Computed values

Calculations on Np4S3O [Pm-3m] with hybrid DFT (HSE06) (remark: doubtful: it includes the strain energy of another functional's geometry) yield an enthalpy of mixing ΔH_mix from the Fm3̄m end members NpS and NpO of 147.2 meV/atom.